Calculated properties

Within r²SCAN, 4H-SiC (P63mc) with P on 2.78% of the Si sites (1.3×10²¹ cm⁻³) (periodic array of neutral dopants, site beside 4 C (quasi-cubic), at the undoped r2SCAN lattice, site symmetry 3m, no spin-orbit coupling) (remark: the same calculation in HSE06 missed its lab check; another form is close in energy, and other methods may prefer it) is found to have a Drude effective mass of the dopant-free host with as many conduction electrons, modelled with rigid bands of 0.443 mₑ and an unscreened plasma frequency ħω_p (rigid-band model of the undoped host, same electron density) of 2.04 eV. A self-supporting film (orientation (100), thickness 0.55 nm) of iridium monosilicide (IrSi) [No. 62] ([010] transport at 300 K, 6 atomic layers, two Si-terminated surfaces with an as-cut outer Si–Ir interlayer distance of 1.00 Å) was studied in RPBE on rescaled r2SCAN geometries (remark: not checked against measurements), where its width-normalised Sharvin conductance GSh/W equals 3.33 G₀/nm, its Sharvin conductance per unit area equals 0.461 ×10¹⁵ S/m², its (G_bal/A)/(G_bal/A)_bulk equals 0.683 and its relative conductivity σ/σ_bulk (constant-τ approximation, same τ for both) equals 0.406. Within rev-vdW-DF2, the reaction Ti(N(CH3)2)Cl* → Ti(N(CH3)2)* + Cl* on Si-terminated C49-TiSi2(021) (axes a < c < b) (remark: this method missed its lab check) is found to have a transition-state energy relative to the adsorbed reactant of 0.81 eV. A copper substitutional on silicon in sinoite (disilicon dinitride oxide) (charge 0, spin 3/2, about C1 symmetry, nucleus: O with 1 Si at 1.60 Å and 1 Cu at 1.81 Å, 1.81 Å from the atom with the most spin) was studied in r2SCAN on HSE06 geometries (remark: in a test radical the isotropic part was over 25% off the all-electron value), where its isotropic hyperfine parameter a for ¹⁷O equals -17.8 MHz and its anisotropic ¹⁷O hyperfine coupling constant b (A∥ = a + 2b) equals 5.64 MHz.